First-principles data

crystal  case  method  remark  result
gas-phase dissociative ionization e⁻ + ZnEt(OiPr) → Zn(OiPr)⁺ + C2H5 + 2 e⁻  -  PBE0-D3(BJ)//ωB97X-D3(BJ)  not checked against measurements  thermodynamic threshold (T = 0 K) 10.86 eV
gas-phase ion-pair formation e⁻ + AlF3(thf) → AlF2(thf)⁺ + F⁻ + e⁻  thf: tetrahydrofuran  B2GP-PLYP-D3(BJ)//ωB97X-D3(BJ)  not checked against measurements  thermodynamic threshold (T = 0 K) 9.47 eV
the gas-phase dissociative electron attachment e⁻ + Nb(NEt2) → Nb + NEt2⁻  -  PBE0-D3(BJ)//ωB97X-D3(BJ)  not checked against measurements  thermodynamic threshold (T = 0 K) 2.75 eV
HfO2:Zr in the polar orthorhombic phase at 75% cation substitution, the dopants filling adjacent (010) cation planes in turn  zero stress, Zr24Hf8O64 supercell, single domain, axis 1 ∥ long axis, axis 3 ∥ P (fluorite reference)  r²SCAN+rVV10  not checked against measurements  stiffness tensor element c44 90 GPa; stiffness tensor element c55 93 GPa; stiffness tensor element c66 131 GPa
clean InN(0001) with N adatoms  reaction 2 N (adatoms) → N2(g) (desorption of a group V dimer) at two adatoms in neighbouring hollows (bare N and bare N), not counting the cost of moving one adatom there from the 2×2 pattern, 1.30 nm² cell  RPBE//r²SCAN+rVV10  not checked against measurements  energy of reaction to the separated products -3.28 eV; reaction energy with products still adsorbed -3.19 eV; desorption energy of the gas-phase product -0.08 eV
short-circuited capacitor of tetragonal P4mm PbTiO3(001) with Rh-terminated RhAl(001) electrodes  17 cation layers, PbO-terminated, CsCl-type RhAl strained to match the film, abrupt interfaces, single domain  r²SCAN+rVV10  not checked against measurements; the electrode is strained by up to 7.8%  zero-field out-of-plane polarisation of the structure at the centre of the film 89.3 μC/cm2; D at the film center 88.8 μC/cm2; mid-film strain along the film normal, referenced to bulk with identical in-plane lattice constants -0.3 %
cleavage of the In–O bond by H2O2 (O–O bond retained) in water for the In(OH)F(H2O)-OIn(OH)2(H2O) cluster model of In2O3  3 extra explicit H2O, [etchant] = 1 M, incoming ligand coordinates to the metal first  B3LYP-D4/C-PCM  this method missed its lab check; the metal has fewer neighbors than in many solids, so may react far more easily than its film; the metal may hold too few waters; ωB97M-V's barriers on metals are below measured ones; forms with a further bridge, which can be much lower, were left out  free-energy increase ΔG at 25 °C between the two states identified by ωB97M-V as setting the barrier 47.3 kJ/mol
Al(CH3)Cl(a) → AlCl(a) + CH3(a), IrAl(110), Al/Ir termination  -  harmonic transition-state theory on optB88-vdW//rev-vdW-DF2  the same calculation in rev-vdW-DF2 missed its lab check on barriers; no saddle was found on the path  log10(k1/s⁻¹), forward step, T = 200 °C 7.3; log10(k1/s⁻¹), forward step, T = 300 °C 8.2; log10(k1/s⁻¹), forward step, T = 400 °C 8.9; log10 of the reverse rate constant in s⁻¹ at 300 °C, per site at unit coverages 7.8
amorphous Ga2O3 (a-Ga2O3)  Ga atom (with a share of the trapped electrons; neighbours O at 1.96, 1.98, 2.01 and 2.16 Å; nearest metal Ga at 2.49 Å; 2.76 Å from the defect) at interstitial H (charge -1; as a hydroxyl; nearest metals Ga at 2.6 Å, Ga at 2.6 Å, Ga at 2.8 Å, Ga at 2.8 Å and Ga at 2.9 Å)  LAK on r²SCAN geometries  such values missed their lab check; a learned potential made the glass; metals trap two of the electrons, and in HSE06 such forms are almost never as stable as charge +1  NQCC C_Q for Ga-71 -13.2 MHz; quadrupolar asymmetry 0.40
gaseous InHMe2  name: hydridodimethylindium  binary-encounter-Bethe (BEB) theory on Hartree-Fock orbitals with an ωB97M-V threshold  not checked against measurements  10 eV total electron ionisation (EI) cross-section 0.0997 Å²; 12 eV total electron ionisation (EI) cross-section 0.680 Å²; 15 eV total electron ionisation (EI) cross-section 1.68 Å²; 20 eV total electron ionisation (EI) cross-section 4.19 Å²; 30 eV total electron ionisation (EI) cross-section 7.40 Å²; 50 eV total electron ionisation (EI) cross-section 10.1 Å²
AlCl3 adsorbate on a hydroxylated monoclinic HfO2(-111) surface with terminal and bridging OH coverages of 2.3 and 2.3 per nm², respectively  intact molecule, surface coverage 0.76 nm^-2  r²SCAN+rVV10  not checked against measurements; counts from the monomer, though the vapour can be largely dimers  binding energy to the surface (negative if bound) -3.42 eV
4H-SiC  antimony diffusing interstitially, path: the lowest for long-range travel within one plane, charge +3  DFT (PBEsol)  not checked against measurements  migration energy 3.43 eV
gas-phase dissociative electron attachment e⁻ + MeSH → CH2SH⁻ + H  parent molecule: methanethiol  ωB97M-V//ωB97X-D3(BJ)  not checked against measurements  thermodynamic threshold (T = 0 K) 3.47 eV
an N vacancy near the interface of Si3N4 on Si(111)  4.2 Å into the amorphous Si3N4 from interface 2, at a site bonded to 3 Si  HSE06 hybrid DFT  one site in one model  total spin magnetization in charge state -1 0.00 μB; nearest Si–Si spacing across the vacancy for q = -1 2.46 Å
the (312) twin boundary in rutile SnO2  -  DFT (PBEsol)  not checked against measurements; a lower structure may exist; may depend on the cell's size  interfacial energy of the grain boundary 1.769 J/m2
amorphous In-Ga-Zn oxide (In:Ga:Zn = 2:3:1)  O atom (bonded to 2 In and 1 Zn; to 1 In, 1 Ga and 1 Zn without the defect; 2.45 Å from the defect) at an O vacancy holding two H (charge 0; as two H on metals; the missing O was bonded to 2 In, 1 Ga and 1 Zn; nearest metals In at 1.8 Å, Ga at 2.1 Å, Zn at 2.4 Å, In at 2.4 Å and In at 3.4 Å)  HSE06 on r²SCAN geometries  such values missed their lab check; a learned potential made the glass  ¹⁷O NMR quadrupolar coupling parameter C_Q 4.71 MHz